Formula & Functional & Remark & Rate per path of hopping along the step's foot (25 °C) [s⁻¹] & Rate per path of hopping along the step's foot (100 °C) [s⁻¹] & Rate per path of hopping along the step's foot (250 °C) [s⁻¹] & Rate per path of hopping along the step's foot (400 °C) [s⁻¹] \\
\hline
lone iridium adatom at an A step on Ir(111) whose edge has aluminum in every second site & transition-state theory on r2SCAN+rVV10 & this method missed its lab check on barriers; the adatom is metastable, as it's lower once it enters or rearranges the surface; the added element's arrangement is assumed & 7.1e-10 & 1.5e-05 & 1.3 & 730 \\
lone copper adatom at an A step on Cu(111) whose edge has ruthenium in every second site & transition-state theory on PBEsol & the same calculation in r2SCAN+rVV10 missed its lab check on barriers; the added element's arrangement is assumed & 110000 & 3.6e+06 & 2e+08 & 1.8e+09 \\
single Rh adatom at a B-type step on Rh(111) with 50% W in the edge row, at every other site & transition-state theory on PBEsol & the same calculation in r2SCAN+rVV10 missed its lab check on barriers; the added element's arrangement is assumed & 1.2e-06 & 0.0056 & 85 & 18000 \\